Calculated properties

Task: estimate the r2SCAN+rVV10 with independent particles and HSE06's gap, where absorption reaches 1 per μm result for Ca5Al2Sb6 [Pbam, #55] (remark: 0.44 eV above the gap).
Answer: E(α = 1 μm⁻¹) 1.07 eV

Q: What does HSEsol give for AgCu2SbTe4 [I-4, #82]?
A: The density is 6.29 g/cm3 and the energy relative to competing phases is 28 meV/atom.

Task: estimate the r²SCAN result for K2ZnGe2O6 [C2221, #20].
Answer: K_0 49 GPa

Task: estimate the r2SCAN+rVV10 result for beta-Ta2N.
Answer: magnetization M 0.00 μB per atom

Task: estimate the Boltzmann equation in r2SCAN+rVV10 result for CuGePS [R3m, #160] (remark: without scattering by electrons).
Answer: ratio of largest to smallest principal lattice thermal conductivity at 300 K from the phonon Boltzmann equation at the r²SCAN level 1.15, 300 K lattice thermal conductivity (LTC) in the lowest-κ direction from r2SCAN Boltzmann transport calculations 18.54 W m-1 K-1 and average κ_L at 300 K (BTE, r2SCAN) 20.41 W m-1 K-1

Q: What does r²SCAN give for TiAs [Fm-3m]?
A: The atomic volume is 17.4 A^3/atom.

Q: What does r2SCAN+rVV10 give for TlLuTe2 [R-3m, #166]?
A: The K_0 is 38 GPa.

Task: estimate the r²SCAN result for Co(SCN)2 [C2/m].
Answer: magnetization M 0.00 μB per atom